At the rev-vdW-DF2 level, HCOOH(ads) on Mo(321) precovered with cyclopentadienyl (Cp) groups at 2.4 per nm² (supercell area of 1.67 nm²) (remark: the layer has a lower arrangement that the search missed) shows a net Bader charge of the adsorbate of -1.09 e, a ΔWF on adsorption of 0.07 eV and a highest harmonic vibrational frequency of the adsorbate of 3201 cm-1.